Calculated properties

Compound	Space group	Method	Cell volume per atom [Å³ per atom]
WHfN	#157	r2SCAN meta-GGA	13.5
Be2CaPAs	#107	TM	16.1
Nb2AlC MAX phase	P63/mmc	PET-OMat-S (machine-learned potential)	14.8
Al3FeMn5	#42	DFT (PBEsol)	11.1